Simulation summary

compound  space group  system  method  remark  result
gas-phase ion-pair formation e⁻ + Nb(NtBu)Cl3 → NbCl3⁻ + NtBu⁺ (rearranged) + e⁻  -  -  B2GP-PLYP-D3(BJ)//ωB97X-D3(BJ)  not checked against measurements; the double hybrid and the other functionals disagree  thermochemical onset at 0 K 10.09 eV
α-calcium fluoride  -  vanadium-on-calcium substitution  HSE06 hybrid DFT  less sure for a partly filled d or f shell; the carriers may be the host's own; a charge may not be stable; the host's gap may be too narrow; this method missed its lab check  E(+2/+3) - E_VBM 1.17 eV; E_CBM - E(+2/+3) 8.27 eV
non-crystalline InGaZnO4 formed by cooling at 270 kelvin per picosecond  -  O atom (bonded to 2 In and 2 Zn; 3.84 Å from the defect) at interstitial H (charge -1; as a hydroxyl; nearest metals Zn at 2.4 Å, Zn at 2.5 Å, Ga at 2.5 Å, Zn at 2.9 Å and Zn at 3.1 Å)  HSE06 on r2SCAN geometries  such values missed their lab check; a learned potential made the glass; metals trap two of the electrons, and in HSE06 such forms are almost never as stable as charge +1  C_Q (e²qQ/h) of ¹⁷O -3.61 MHz
amorphous HfO2 with 6.7 OH per nm²  -  reaction O-[C4H12NSi]* + MoCl5 → O-MoCl4* + [C4H12NSi]Cl at a full inhibitor layer of bis(dimethylamino)dimethylsilane (bound by SiMe2(NMe2)2 + H* → SiC4H12N* + C2H7N; 1.7 per nm²), 1.19 nm² cell  optB88-vdW//r2SCAN+rVV10  not checked against measurements; an unconfirmed saddle; one patch of a glass that a learned potential made; other bonds change too  transition-state level, with the zero of energy at the separated reactants -0.26 eV; activation energy from the adsorbed state 0.65 eV
β-gallium oxide  C2/m, no. 12  carbon-on-oxygen substitution, defect charge -2, O site with coordination number 4, local symmetry Cs  r2SCAN meta-GGA  -  interatomic distance d_C–Ga from the defect C, averaged over 2 adjacent Ga atoms 1.892 Å; net μ_spin 0 Bohr magnetons
gas-phase reaction W(CH3)6 → W(CH3)5 + CH3  -  -  a collision-limit estimate on r2SCAN-D4//PBE0-D3(BJ) with Lindemann falloff  not checked against measurements  log10 of the upper limit to the rate constant in s⁻¹ at 300 °C in 100 Pa of N2 5.9
germanium  Fd-3m, no. 227  struck Ge lattice atom, 144-atom cell, T = 0 K, struck atom bound to 4 Ge atoms, initial momentum tilted about 3° from [-1-1-1] and 69° from the direction of a bonding partner, Ge atom 4.2 Å forward along the recoil axis at a lateral offset of 2.1 Å  r2SCAN molecular dynamics  not checked against measurements; from the kinematics of one head-on collision with a free atom  threshold H ion energy for any lasting displacement damage 176 eV; threshold He ion energy for any lasting displacement damage 48.1 eV; threshold B ion energy for any lasting displacement damage 21.1 eV; threshold F ion energy for any lasting displacement damage 14.5 eV; threshold Ar ion energy for any lasting displacement damage 10.4 eV; threshold As ion energy for any lasting displacement damage 9.52 eV
diffusion of the Al self-interstitial along the Σ3 (112)[1-10] symmetric tilt grain boundary in CsCl-type RuAl  -  -  r2SCAN meta-GGA  not checked against measurements; the defect's lowest form includes an antisite, and might come apart  energy of the defect at the boundary minus that of the same defect in bulk RuAl -0.94 eV
wurtzite AlN with Be on 16.7% of the cation sites and Si on 16.7% of the cation sites  -  stress-free, one quasi-random Al32Be8Si8N48 cell  HSE06 hybrid DFT  the same calculation in r2SCAN+rVV10 missed its lab check  kt^2 4.8 %
gaseous SiI(NMe2)3  -  name: tris(dimethylamino)iodosilane  r2SCAN-D4//ωB97X-D3(BJ)  not checked against measurements; the ion is at best metastable; a dipole-bound anion wouldn't show in this basis  EA (adiabatic) -0.06 eV
gas-phase reaction GeH3(OtBu) → GeH2 + tBuOH  -  -  transition-state theory on CCSD(T)//PBE0-D3(BJ)  not checked against measurements  log10 of the high-pressure-limit rate constant in s⁻¹ at 200 °C -12.4; log10 of the high-pressure-limit rate constant in s⁻¹ at 300 °C -7.9; log10 of the high-pressure-limit rate constant in s⁻¹ at 400 °C -4.7
Ru(CH3C(CH2)CHC(CH2)CH2)(EtCp) adsorbed on Ru(10-15)  -  -  optB88-vdW//rev-vdW-DF2  the same calculation in rev-vdW-DF2 missed its lab check  formation energy referenced to solid Ru and gas-phase CH4 and H2 9.28 eV
aqueous half-reaction [Pt(OH)4(H2O)2] + 2 H⁺ + 2 e⁻ ⇌ [Pt(OH)2(H2O)2] + 2 H2O  -  -  PBE0-D3(BJ)/SMD//B3LYP-D4 with 12 explicit outer waters  the method's mean absolute error on like measurements is 0.19 V  standard half-cell reduction potential versus SHE 0.92 V
cyclo[CH2CH2CH2CH2CH2CH2CH2CH2] surface species on iridium (111)  -  -  rev-vdW-DF2  -  ΔE_ZPE upon adsorption -0.08 eV; net QTAIM charge on the adsorbate 0.08 e; adsorption-induced work function change at a coverage of one adsorbate per 1.03 nm² -0.90 eV; highest harmonic vibrational frequency of the adsorbate 2974 cm-1
an adlayer of atomic Al on Al-terminated NiAl(100)  -  1.0 nm² cell  optB88-vdW//rev-vdW-DF2  not checked against measurements  adsorbate formation energy averaged over the layer, 16.1 nm⁻², taking Al(s) as the zero of energy for Al -0.15 eV
CH3C(O)CHC(CH2)O* → CH3CCHC(CH2)O* + O* on Co/Si-terminated CoSi(100)  -  -  optB88-vdW//rev-vdW-DF2  the same calculation in rev-vdW-DF2 missed its lab check  transition-state energy relative to the adsorbed reactant 1.38 eV
breakup of the free BBr⁺ molecular ion into atomic boron and Br⁺  -  -  ωB97M-V//ωB97X-D3(BJ)  not checked against measurements  D(0 K) 6.39 eV
clean α-Al2O3(0001) slab  -  surface Al atom (bonded to 3 O, and to F of the adsorbate; 0.3 Å above the adsorbate-free surface's top heavy atom) beside reacted WF6 (split into F4W (on Al and O) and 2 × F (on Al)), 0.73 nm⁻² coverage  r2SCAN ΔSCF on r2SCAN+rVV10 geometries  its lab check passed, but had no case like this; other products may be lower  Al 2p3/2 BE shift from the substrate signal 0.51 eV; initial-state contribution to the Al 2p3/2 core-level shift relative to the substrate peak 0.04 eV; relaxation contribution to the Al 2p3/2 chemical shift with respect to the substrate peak 0.47 eV
gas-phase dissociation MgEt(OH)⁺ → MgEt + OH⁺  -  -  ωB97M-V//ωB97X-D3(BJ)  not checked against measurements  D(0 K) 9.41 eV
the reaction RhCp(CO)* → Rh(Cp)* + CO* on Al/Rh-terminated RhAl(110)  -  -  optB88-vdW//rev-vdW-DF2  this method puts whole depositions too far uphill  ΔE_rxn (species adsorbed separately) -0.05 eV
amorphous SiO2 with 4.1 OH per nm²  -  etch step (*O)SiF3 + HF(g) → *OH + SiF4(g) (HF breaking the last Si-O back bond; once the site has reacted with 2 HF), at a site where one Si atom starts bonded to F at 1.56, F at 1.57, F at 1.57, O at 1.60 Å, 1.45 nm² cell  ωB97M-V//r2SCAN+rVV10  not checked against measurements; a better way to the gas may need less; one patch of a glass that a learned potential made; one site of one small amorphous model; the surface is metastable, as it has a lower form  energy of the desorbed gaseous product relative to its adsorbed state 0.38 eV
Ca5Pt2  C2/c, no. 15  structure optimized with r2SCAN, axes chosen so that a > c > b  r2SCAN meta-GGA  -  resistivity-mean free path product ρλ in the constant-λ approximation (from the orientationally averaged conductivity) 27.9 ×10⁻¹⁶ Ω m²
a-Al2O3/a-SiO2 stack  -  O vacancy (charge +2; 5.9 Å into the amorphous SiO2 from the interface; nearest its centre are O at 2.4 Å, Si at 2.5 Å and Si at 2.6 Å) in a stack  PBEsol on HSE06 geometries  atoms' shifts narrowly missed their lab check; one small model of the interface  initial-state Si 2p BE with the defect minus that without it, for one atom 4.1 Å from the defect center 1.81 eV; change in O 1s binding energy on introducing the defect (initial-state model, single atom, lower in value of 2 kinds of site 4.1 Å from the defect centre) 1.51 eV; initial-state contribution to the defect-induced O 1s binding-energy shift ΔEB of an individual atom 4.1 Å from the defect center (algebraically higher of 2 distinct shifts at that distance) 1.60 eV; initial-state O 1s BE with the defect minus that without it, for one atom 4.2 Å from the defect center 1.76 eV
ligand substitution in water (C3H2O4²⁻ + [Ga(H2O)6]³⁺ ⇌ [Ga(C3H2O4)(H2O)4]⁺ + 2 H2O)  -  ligand, in any protonation state: malonate  DLPNO-CCSD(T)/CBS//B3LYP-D4 plus ωB97M-V/SMD solvation with no outer waters  the same calculation in ωB97M-V/SMD missed its lab check; the method's mean absolute error on like measurements is 9.5 log units  binding constant expressed as log10 K at 25 °C 28.0